DFT results

Task: estimate the WC result for Ta2RuN3 in #189.
Answer: DOS near E_F (about ±0.2 eV) 0.495 states/eV per atom

Task: estimate the r2SCAN meta-GGA result for Pd5Ag4Zn in #123.
Answer: E_f -0.2 eV atom⁻¹

Q: What does r2SCAN meta-GGA give for Ta5Mo4Ni (110) in #123 (thickness t = 9.0 Å)?
A: The average distance from each atom to its closest neighbor is 2.662 Å, the vertical distance between the film's topmost and bottommost nuclei is 6.816 Å and the minimum interatomic distance is 2.516 Å.

Task: estimate the DFT (PBEsol) result for Na2Cu2CrTe4 in #12.
Answer: E_f -0.4 eV atom⁻¹

Q: What does DFT (PBEsol) give for VHfTaC3 (110) in #107 (thickness t = 8.8 Å)?
A: The vacuum work function is 3.7 eV.

Task: estimate the HSE06 hybrid DFT result for Al2BPAs2 (11-20) in #156 (thickness t = 3.7 Å).
Answer: ionization potential (IP) 5.4 eV

Q: What does optB86b-vdW give for Ti5C4N in #71?
A: The DOS near E_F (about ±0.4 eV) is 0.214 states/eV per atom.

Q: What does HISS give for Rb2ReBr6 (111) in #225 (thickness t = 12.1 Å) (remark: not the ground state)?
A: The electron affinity (EA) is 3.5 eV.

Q: What does HSE06 hybrid DFT give for omega-titanium (10-11) (thickness t = 15.9 Å) (remark: doubtful: it includes the strain energy of another functional's geometry)?
A: The E_surf is 2.3 J m-2.
In experiments on Ti (P63/mmc), the mean surface energy is 1.7 J/m².

Task: estimate the DFT (PBEsol) result for CaCdPH in #186.
Answer: conduction-band effective mass 0.44 m0

Q: What does HSE06 hybrid DFT give for a neutral Ga vacancy (site 3 of 6) in InGa6Sb7 in P1 (28-atom cell, from the pure elements) (remark: doubtful: it includes the strain energy of another functional's geometry)?
A: The formation enthalpy is 2.9 eV.

Q: What does r2SCAN meta-GGA give for La2Ru2Ga in #15?
A: The volume per atom is 22 A^3/atom.